Computed values

compound  space group  system  theory  remark  result
IGZO (InGaZnO₄)  P2/m, no. 10  Pt-for-Ga substitution, Ga and Zn ordered in rows, charge 0, spin 1/2, about Cs symmetry, nucleus: Pt with 5 O at 2.02 to 2.18 Å, part of the defect and with the most spin  DD-PBE0 on HSE06 geometries  transition-metal guests' couplings missed their lab check; the orbital term is left out, and may be large  axial hyperfine parameter b for platinum-195 (defined by A∥ = a + 2b) 244 MHz
bilayer α-In₂Se₃ (tetrahedral sides facing away from each other) sliding from AbBcA BaCcB to AbBcA CbAaC stacking  -  -4% in-plane biaxial strain, sites labeled bottom to top, uppercase for anions and lowercase for cations  r2SCAN+rVV10  this method missed its lab check; a layer's own planes slip at some shifts, so it may keep its form only by symmetry  shear domain wall width (Frenkel-Kontorova model) 4.01 nm
a-Ga₂O₃  -  O atom (neighbours Ga at 1.93 Å (which has 6 O), Ga at 1.95 Å (5 O), Ga at 1.96 Å (5 O), Ga at 2.04 Å (4 O); 4.39 Å from the defect) at an O vacancy holding one H (charge 0; as H on metal; the missing O was bonded to 3 Ga; nearest metals Ga at 1.8 Å, Ga at 2.0 Å, Ga at 2.6 Å, Ga at 2.7 Å and Ga at 3.0 Å)  DFT (r2SCAN)  a learned potential made the glass; it may ionize in a larger cell; this form is never the stable one in HSE06  s-like net spin within the atom's PAW radius 0.008 electrons; α minus β p-electron population in the atom's PAW sphere 0.032 electrons
the reaction Ru(cymene)(chd)* → Ru(cyclo[C(CH(CH3)2)CHCHC(CH2)CHCH])(chd)* + H* on Ru(0001)  -  chd: 1,3-cyclohexadiene, cymene: p-cymene  RPBE//rev-vdW-DF2  this method puts whole depositions too far uphill  reaction energy E_rxn, non-interacting separate adsorbates -1.75 eV
bond scission in PF₃* yielding PF₂* + F* on hexagonal MoSi₂(101̄1) terminated by Si atoms  -  -  optB88-vdW//rev-vdW-DF2  not checked against measurements; the surface itself rearranges  reaction energy E_rxn, non-interacting separate adsorbates -0.86 eV
a-Si₃N₄ surface bearing 4.3 NH₂ groups and 4.3 NH groups per nm²  -  reaction [C5H7O2]* + Ru(EtCp)(dmpd) → dmpd* + [C5H7O2]Ru(EtCp) (Ru(EtCp)(dmpd) = (2,4-dimethylpentadienyl)(ethylcyclopentadienyl)ruthenium) at a full inhibitor layer of acetylacetone (enol) (bound by Hacac + NH2* → C5H7O2* + NH3; 3.4 per nm²), less one molecule per cell,, A = 1.16 nm², P = 10 Pa  transition-state theory on rev-vdW-DF2//r2SCAN+rVV10  not checked against measurements; crowded by its periodic images; from a constrained structure, not a true saddle; its edge-sharing tetrahedra may be unusually reactive; one patch of a glass that a learned potential made; the final products' energy is unknown; the slab has a lower form; with estimated vibrations  log10 of the site-normalized net reaction rate in s⁻¹ at 150 °C, with competing channels neglected -76.3; log10 of the site-normalized net reaction rate in s⁻¹ at 250 °C, with competing channels neglected -61.9; log10 of the site-normalized net reaction rate in s⁻¹ at 350 °C, with competing channels neglected -52.0
gaseous Cu(NH2)2  -  name: diamidocopper  binary-encounter-Bethe (BEB) theory on Hartree-Fock orbitals with an ωB97M-V threshold  not checked against measurements; its ionization threshold is unsure; Hartree-Fock's electronic state may differ from DFT's  total electron-impact ionization cross section at 70 eV 8.31 Å²; total electron-impact ionization cross section at 100 eV 8.30 Å²; total electron-impact ionization cross section at 200 eV 7.05 Å²; total electron-impact ionization cross section at 500 eV 4.51 Å²; total electron-impact ionization cross section at 1000 eV 2.86 Å²
amorphous Si4O5N2  -  one H2 molecule, at one cell's lowest site, centred 2.85 Å from the nearest atom of the undisturbed glass, closest contact H to O 2.72 Å, at rest  r2SCAN+rVV10  a learned potential made the glass  total Bader charge of the molecule 0.01 e; length of the intramolecular bond (r_intra) 0.746 Å; maximum host-atom displacement 0.03 Å; strain energy stored in the glass 0.00 eV
gaseous iPr-fmd⁺  -  singlet, rearranged, cation of: the neutral radical of the N,N'-diisopropylformamidinato ligand  ωB97X-D3(BJ)  -  E_ZPE 5.916 eV
bare Cu(111)  -  (cyclopentadienyl)tris(dimethylamido)hafnium adsorbed on a full inhibitor layer of acetic acid (bound by AcOH → C2H3O2* + ½ H2; 6.7 per nm²), less one molecule per cell,, 1.48 nm² cell  r2SCAN+rVV10  -  minimum H(molecule)–C(inhibitor) distance 2.45 Å; elevation of the precursor's Hf above the highest non-hydrogen atom of the undisturbed layer 2.7 Å; q_Bader of the adsorbed molecule 0.01 e
Br loss from SiH₃Br* to give SiH₃* and Br* on the Si-terminated (111) facet of C54-type TiSi₂ already carrying 17.6 Si adatoms per nm²  -  A = 1.36 nm²  harmonic transition-state theory on optB88-vdW//rev-vdW-DF2  the same calculation in rev-vdW-DF2 missed its lab check on clean surfaces' barriers; the surface itself rearranges; the layer rearranges into a lower form than its reference; the layer has a lower arrangement that the search missed; counts from the reactant's rearranged layer; the search may have missed a lower arrangement of the layer  log10 of the forward rate coefficient in s⁻¹ at 200 °C 9.1; log10 of the forward rate coefficient in s⁻¹ at 300 °C 9.5; log10 of the forward rate coefficient in s⁻¹ at 400 °C 9.8; base-10 logarithm of the per-site reverse rate constant in s⁻¹ at 300 °C and unit coverages -6.4
AlN(0001), with NH2 on three in four of the top Al atoms and NH3 on the rest, after adsorbing 6.0 HF per nm²  -  1.00 nm² cell  RPBE//r2SCAN+rVV10  the polar slab has an unscreened field  vacuum level offset between the modified and unmodified surfaces (modified minus unmodified), referenced to the bulk-like region of the slab 0.19 eV
Al(111) with 8.2 F per nm² on its terrace  -  etch step *AlF + *F → AlF2(g) (the Al is an adatom, and takes F from the terrace), 1.10 nm² cell  r2SCAN+rVV10  not checked against measurements; other bonds change too; the open-shell product is less sure  energy change on desorption of the gaseous product 2.75 eV; negative of the adsorption energy of the gaseous product in its most stable adsorbed form found 2.49 eV
O vacancy near the interface between amorphous SiO₂ and monolayer MoS₂, SiO₂ on top  -  2.5 Å into the amorphous SiO2 from interface 1, total charge 0, reaction: Si-Si + H2 → Si-H + H-Si  HISS + transition-state theory with a kT/h prefactor  one path at one site in one model; an end point may not be fully relaxed; not checked against measurements  common logarithm of the forward rate coefficient in s⁻¹, with zero-point correction, at 125 °C -14.6; common logarithm of the forward rate coefficient in s⁻¹, with zero-point correction, at 400 °C -3.2; log10 of the ZPE-corrected reverse rate constant in s⁻¹ at 125 °C -33.8; log10 of the ZPE-corrected reverse rate constant in s⁻¹ at 400 °C -14.5
reaction CoCp(CO)2* + H* → Co(CO)2* + CpH* on Co(0001)  -  -  optB88-vdW//rev-vdW-DF2  this method puts whole depositions too far uphill  reaction energy E_rxn, non-interacting separate adsorbates 0.54 eV
amorphous HfO₂ with a surface fluorine density of 6.7 nm⁻²  -  C atom (bonded to 3 H and N; one of 2 alike) of intact adsorbed SiMe3(NMe2), at a coverage of 0.84/nm²  PBEsol ΔSCF on r2SCAN+rVV10 geometries  its lab check passed, but had no case like this; one small patch, and a learned potential made the glass; the surface is metastable, as it has a lower form  C 1s core ionization energy (relative to the vacuum level of the surface with no adsorbate, calibrated using one experimental peak) 291.30 eV